Simulation summary

* V2Ru5Si (Pbam): r2SCAN mean Bader basin volume (V) 8.8 Å³, mean Bader basin volume (Ru) 15.5 Å³, mean Bader basin volume (Si) 10.1 Å³
* Au2Bi3 (C2/c): r2SCAN+rVV10 mean Bader basin volume (Au) 25.0 Å³, mean Bader basin volume (Bi) 29.2 Å³
* Nb4C2SbS (P-6m2): r2SCAN mean Bader basin volume (Nb) 12.8 Å³, mean Bader basin volume (C) 11.8 Å³, mean Bader basin volume (Sb) 24.8 Å³, mean Bader basin volume (S) 19.0 Å³
* Co4CuAl12 (C2/m): r2SCAN mean Bader basin volume (Co) 29.0 Å³, mean Bader basin volume (Cu) 17.0 Å³, mean Bader basin volume (Al) 8.4 Å³
* BaAg3As2 (C2/m): r2SCAN mean Bader basin volume (Ba) 26.8 Å³, mean Bader basin volume (Ag) 19.6 Å³, mean Bader basin volume (As) 25.4 Å³
* Ba2InIrO6 (Fm-3m): r2SCAN mean Bader basin volume (Ba) 21.6 Å³, mean Bader basin volume (In) 10.7 Å³, mean Bader basin volume (Ir) 11.0 Å³, mean Bader basin volume (O) 12.4 Å³
* Zn3Ga4 (R-3): r2SCAN mean Bader basin volume (Zn) 15.6 Å³, mean Bader basin volume (Ga) 17.7 Å³
* NiZn2 (Cmcm): r2SCAN mean Bader basin volume (Ni) 12.7 Å³, mean Bader basin volume (Zn) 12.0 Å³